Within a collision-limit estimate on ωB97M-V//PBE0-D3(BJ), the gas-phase reaction TiCp(OMe)3 → TiCp(OMe)2 + OMe (remark: not checked against measurements; unsure, as CCSD(T) disagrees) is found to have an upper-bound log10 k(p→∞) at 200 °C, with k in s⁻¹ of -16.9, an upper-bound log10 k(p→∞) at 300 °C, with k in s⁻¹ of -10.7 and an upper-bound log10 k(p→∞) at 400 °C, with k in s⁻¹ of -6.3.

The band of the symmetric Hf-Cl stretch of Cl bonded to Hf (one mode per cell) at the reacting site after the step Ge-H* + HfCl4 → Ge-HfCl3* + HCl on fully H-covered Ge(111) surface (one terminal H per first-layer Ge) (1.2 nm² cell) was studied in rev-vdW-DF2 (remark: not checked against measurements; the product may have lower forms), where its infrared intensity per cell for polarization perpendicular to the surface equals 12 km/mol.

Within r²SCAN, C in Fd-3m (in tension along [210], other stresses relaxed) is found to have an interatomic distance for the most elongated C–C neighbor pair under 0% tensile strain of 1.541 Å, an interatomic distance for the most elongated C–C neighbor pair under 1% tensile strain of 1.549 Å, an interatomic distance for the most elongated C–C neighbor pair under 2.5% tensile strain of 1.562 Å, an interatomic distance for the most elongated C–C neighbor pair under 5% tensile strain of 1.585 Å, an interatomic distance for the most elongated C–C neighbor pair under 7.5% tensile strain of 1.609 Å and an interatomic distance for the most elongated C–C neighbor pair under 10% tensile strain of 1.635 Å.

Within ωB97M-V/C-PCM//B3LYP-D4, the aqueous cleavage of the Si-H bond of Si(SiH3)3-H (a cluster model of silicon) by water (helped by NH3) (3 further explicit waters, etchant at 1 mol/L, associative path) (remark: this method missed its lab check) is found to have a free energy of the pre-reaction complex with respect to the isolated reactants at 25 °C of 35.8 kJ mol⁻¹, a free energy of TS1 (Si–O formation with H transfer) relative to the isolated reactants at 25 °C of 83.4 kJ mol⁻¹, a G_rel of the intermediate (adduct, 25 °C, separated reactants as reference) of 72.0 kJ mol⁻¹, a relative Gibbs free energy of transition state 2 at 25 °C (Si–H bond cleavage plus 2 H transfers, separated reactants = 0) of 114.7 kJ mol⁻¹ and a Gibbs free energy change from the separated reactants to the product complex at 25 °C of -14.5 kJ mol⁻¹.

An O atom (bonded to 1 In, 1 Ga and 2 Zn; 3.46 Å from the defect) at an O vacancy holding one H (charge -1; as H on metal; the missing O was bonded to 2 In, 1 Ga and 1 Zn; nearest metals In at 1.6 Å, In at 2.0 Å, Zn at 2.2 Å, Ga at 3.3 Å and Ga at 3.4 Å) in am-InGaZnO4 was studied in LAK on r2SCAN geometries (remark: such values missed their lab check; a learned potential made the glass; metals trap two of the electrons, and in HSE06 such forms are almost never as stable as charge +1), where its C_Q(¹⁷O) equals -3.73 MHz.

Within r2SCAN+rVV10, the reaction O-[C4H12NSi]* + HfCl4 → O-HfCl3* + [C4H12NSi]Cl* at a full inhibitor layer of bis(dimethylamino)dimethylsilane (bound by SiMe2(NMe2)2 + H* → SiC4H12N* + C2H7N; 2.0 per nm²), less one molecule per cell, on amorphous TiO2 with 4.1 OH per nm² (1.46 nm² cell) (remark: not checked against measurements; a higher saddle may lie on the way; one patch of a glass that a learned potential made) is found to have an ETS relative to the separated reactants of -0.27 eV and an activation barrier from the adsorbed state of 1.44 eV.

Within r2SCAN+rVV10, a free-standing (0001) film of 4 cation layers cut from hexagonal (P-3m1) La2O3 (indexed on a 3.9 × 3.9 × 6.1 Å cell, in-plane lattice relaxed, with areas as cut, bare) (remark: not checked against measurements) is found to have an out-of-plane distance between metal-ion layers 1 and 2, numbered from each free surface and averaged over the two of 3.068 Å and an out-of-plane distance between metal-ion layers 2 and 3, numbered from each free surface and averaged over the two of 3.166 Å.

gaseous BHFCl (name: chlorofluoroborane) was studied in r2SCAN-D4//ωB97X-D3(BJ) (remark: this method's mean absolute error is over its lab check's limit), where its IE_v equals 12.12 eV.

the Ti-N bond-breaking reaction in wet etching of an oxidized titanium nitride surface (modeled as the cluster Ti(OH)3-NH2) by aqueous H3PO4 (3 further explicit waters, etchant at 1 mol/L, a path on which the metal first binds the new group) was studied in r2SCAN-D4/SMD//B3LYP-D4 (remark: this method missed its lab check; the metal has fewer neighbors than in many solids, so may react far more easily than its film; the metal may hold too few waters; ωB97M-V's barriers on metals are below measured ones), where its free energy of activation ΔG_act (25 °C, max. rise from reactants or any prior minimum) equals 38.3 kJ mol⁻¹ and its log10 of the reaction rate per bond in 1/s from the Eyring equation at 25 °C with 1 M etchant equals 6.1.

Within HSE06 ΔSCF on r2SCAN+rVV10 geometries, an S atom (in FS; bonded to F, and to Si of the surface) of reacted SF4 (split into FS (on Si) and 3 × F (on Si)) on clean Si(100)-p(2×2) with buckled dimers (coverage 0.85 per nm²) (remark: not checked against measurements; other products may be lower; less sure, as electrons probably drifted into a level that the hole pulls down) is found to have an EB(S 2p3/2) − EB(S 2p3/2 of S bonded to 4 F in gas-phase SF4) of -9.55 eV.

Within ωB97M-V/SMD//B3LYP-D4, the first transition state in the aqueous cleavage of the Si-O bond of Si(OH)3-OH by HF (2 further explicit waters, etchant at 1 mol/L, associative path; at this point: Si-F forms and 2 H transfers) is found to have a Wiberg bond order (WBO) of the silicon–oxygen bond to the leaving group of 0.67, an IAO net charge q(Si) of the central atom of 1.92 e, a leaving O atom charge (IAO) of -0.89 e and a bond order (Wiberg) of the nascent Si–F bond of 0.24.

Within GGA-PBEsol, atomic fluorine adsorbed on the (110) surface of Mo in Im-3m (unreconstructed, with the step along [1-11], on the vicinal (5 4 -1) surface with terraces 11.5 Å wide, one F per 8.1 Å of step, with F at the step, bonded to 2 Mo of the terrace and 1 Mo of the step's foot) (remark: not checked against measurements; on a coarse k-mesh; may be a saddle) is found to have an energy relative to the most stable step site of 0.92 eV.